Simulation summary

According to r²SCAN+rVV10, the (100) surface of La3TlO (space group Pm-3m) has a surface energy of 1.05 J m-2.